Simulation summary

When the isolated Ta adatom on Rh(111) at an A step (square microfacet) is calculated with transition-state theory on r2SCAN+rVV10 with PBEsol's prefactor (remark: this method missed its lab check on barriers; the adatom is metastable, as it's lower once it enters or rearranges the surface; the slab's magnetism may be an artefact; the prefactor is assumed, and may be tenfold off), the rate per path of descending the step by exchange (25 °C) is 1.8e+08 s⁻¹, the rate per path of descending the step by exchange (100 °C) is 1.2e+09 s⁻¹, the rate per path of descending the step by exchange (250 °C) is 1e+10 s⁻¹ and the rate per path of descending the step by exchange (400 °C) is 3.5e+10 s⁻¹.